* cubic LaAg5 (F-43m, No. 216), neutral silver-on-lanthanum antisite defect (AgLa), 24-atom cell: BEEF-vdW average DOS within approximately ±0.4 eV of the Fermi level 0.462 states/eV per atom
* InGa6P7 (R3m): r2SCAN+D4 theoretical widest DOS gap near the Fermi level EF 1.540 eV, theoretical gap between the highest occupied and lowest unoccupied levels 1.540 eV
* triclinic In4PAs2Sb (P1, No. 1): r2SCAN lattice parameter along the a axis 4.356 Å, b lattice parameter 7.562 Å, unit cell dimension c 7.567 Å
* cubic Ti3In (111) surface (Pm-3m, No. 221), 11.9 Å film: r2SCAN average DOS within approximately ±0.2 eV of the Fermi level 1.411 states/eV per atom